Calculated properties

r²SCAN gives Ca2RuO4 in Cmce a Curie temperature of 198 K.
r2SCAN + SOC predicts that tetragonal CrRh2Sb in No. 139 has an orbital moments (spins along c, Cr) of 0.019 μB, an orbital moments (spins along c, Sb) of 0.002 μB, an orbital moments (spins along a, Cr) of 0.009 μB and an orbital moments (spins along a, Sb) of 0.003 μB.
r2SCAN+rVV10 gives triclinic AuTeCl8 in No. 2 a field gradient Vzz (Au) of -3.39 ×10²¹ V/m², a field gradient's asymmetry (Au) of 0.56, a quadrupole coupling size (Au) of 44.8 MHz and a highest NQR line (Au) of 23.6 MHz.
r2SCAN+rVV10 gives ZrB2(11-20) [P6/mmm] on PdSe(110) [P42/mbc] an interface dipole of -1.38 eV.